{"formula": "Xe", "sg": "No. 194", "case": "external pressure of 8 GPa", "observed": "Xe (solid, Fm-3m) at ambient pressure: band gap = 9.28 eV (exciton absorption spectrum)", "xc": "B3PW91", "calculated energy gap [eV]": 7.84}
{"formula": "Hf5Ni3", "sg": "P4/mmm", "xc": "r²SCAN", "calculated energy gap [eV]": 0.00}
{"formula": "Ca2MoO4", "sg": "I4/mmm", "xc": "r2SCAN+rVV10", "calculated energy gap [eV]": 0.00}
{"formula": "Ca3Ga4Si2", "sg": "C2/m", "xc": "mBEEF", "calculated energy gap [eV]": 0.00}
{"formula": "Co2Ag2Ir3", "sg": "No. 8", "case": "biaxial ε_∥ = +1.6%, (001) plane", "xc": "PBEsol+DMFT", "calculated energy gap [eV]": 0.00}
{"formula": "Zn2HfZrN4", "sg": "P2/m", "xc": "HSE", "calculated energy gap [eV]": 2.42}
{"formula": "YCuSnS3", "sg": "P21/m", "xc": "DD-RSH-CAM+SOC", "calculated energy gap [eV]": 2.25}
{"formula": "YInTa2O8", "sg": "No. 3", "case": "at the lattice parameters of LaYTa2O8", "xc": "HSE", "calculated energy gap [eV]": 4.71}
{"formula": "YGaN2", "sg": "No. 156", "case": "at the lattice parameters of InGaN2", "xc": "HSE06@PBE", "calculated energy gap [eV]": 2.71}
{"formula": "C5H4Br2OS2", "sg": "C2/c", "case": "at 3 GPa", "xc": "evGW0@r2SCAN", "calculated energy gap [eV]": 4.12}
{"formula": "B6PAs3Sb2", "sg": "No. 156", "xc": "GGA-PBEsol", "calculated energy gap [eV]": 0.27}
{"formula": "Ga2AlN2Sb", "sg": "Imm2", "case": "on the lattice of Ga2AlN2As", "xc": "LAK", "calculated energy gap [eV]": 0.00}
{"formula": "Y3CoAl3Si2", "sg": "P-62m", "case": "+3% shear strain between [0001] and [1-100]", "xc": "rVV10", "calculated energy gap [eV]": 0.00}
{"formula": "ZrMo2Si3C6", "sg": "No. 156", "xc": "M06-SX", "calculated energy gap [eV]": 0.00}
{"formula": "Cu4I3Cl", "sg": "P-43m", "case": "-1.5% biaxial strain in the (001) plane, other dimensions held", "xc": "B3PW91", "remark": "doubtful: differences from other cells or methods may come from unequal k-meshes, smearings or other settings", "calculated energy gap [eV]": 2.58}
{"formula": "Sc5GaN6", "sg": "C2/m", "case": "+3% biaxial strain in the (001) plane", "xc": "evGW0@PBEsol", "calculated energy gap [eV]": 1.58}
{"formula": "HfSnS4", "sg": "P2/m", "xc": "SOGGA", "calculated energy gap [eV]": 0.00}
{"formula": "Pd6Cu", "sg": "No. 148", "xc": "HSE", "calculated energy gap [eV]": 0.00}
{"formula": "Sc8Fe3RuPd4", "sg": "I4/mmm", "case": "at 3 GPa", "xc": "TM", "calculated energy gap [eV]": 0.00}
{"formula": "Cu3AgZn2Si2Te8", "sg": "No. 5", "case": "biaxial ε_∥ = +1%, (010) plane", "xc": "ωB97X", "calculated energy gap [eV]": 5.10}
{"formula": "Ti5Al4", "sg": "No. 193", "case": "at the lattice parameters of Zr5Al4", "xc": "HSE", "calculated energy gap [eV]": 0.00}
{"formula": "LiIn3P2Te2", "sg": "P-4m2", "xc": "CAM-B3LYP", "calculated energy gap [eV]": 4.16}
{"formula": "RuRh2In3", "sg": "No. 139", "xc": "LDA", "calculated energy gap [eV]": 0.00}
{"formula": "BaInGaO4", "sg": "No. 74", "xc": "GW (G₀W₀@HSE06)", "calculated energy gap [eV]": 3.31}
{"formula": "andalusite (Al2SiO5)", "case": "external pressure of 16 GPa", "observed": "Al2SiO5 (andalusite, Pnnm) at ambient pressure: band gap = 9.2 eV (300 K, normal-incidence specular reflectance)", "xc": "r2SCAN0", "calculated energy gap [eV]": 8.29}
{"formula": "C7H4F2Se", "sg": "No. 11", "case": "external pressure of 0.5 GPa", "xc": "HSE06+D3", "calculated energy gap [eV]": 2.01}
{"formula": "Y4Au4SiGe3", "sg": "No. 8", "case": "(010) plane strained biaxially by +2.4%, remaining dimensions unchanged", "xc": "HISS", "calculated energy gap [eV]": 0.00}
{"formula": "NaHCl2", "sg": "No. 58", "case": "uniaxially strained by +4.5% along [010], zero transverse strain", "xc": "evGW0@r2SCAN", "calculated energy gap [eV]": 8.84}
{"formula": "InScZnO4", "sg": "No. 160", "case": "biaxial ε_∥ = +1%, (0001) plane", "xc": "revTPSS", "calculated energy gap [eV]": 1.80}
{"formula": "Ba2CoNiSb2", "sg": "No. 187", "xc": "HSE", "calculated energy gap [eV]": 0.00}
{"formula": "Mn3Fe2IrSi6", "sg": "No. 12", "xc": "HSE12s", "calculated energy gap [eV]": 0.00}
{"formula": "Sb2AsTe", "sg": "C2/m", "case": "+3% shear strain between [010] and [100]", "xc": "HSE", "calculated energy gap [eV]": 0.00}